{"formula": "gaseous GeCpCl3", "case": "name: trichloro(cyclopentadienyl)germane", "xc": "binary-encounter-Bethe (BEB) theory on Hartree-Fock orbitals with an ωB97M-V threshold", "remark": "this method missed its lab check", "peak electron-impact TICS [Å²]": 21.9}
{"formula": "gaseous Fe(CO)4(PF3)", "case": "name: tetracarbonyl(trifluorophosphine)iron", "xc": "binary-encounter-Bethe (BEB) theory on Hartree-Fock orbitals with an ωB97M-V threshold", "remark": "not checked against measurements; its ionization threshold is unsure", "peak electron-impact TICS [Å²]": 17.3, "electron kinetic energy at the ionisation cross-section peak (E_peak) [eV]": 111}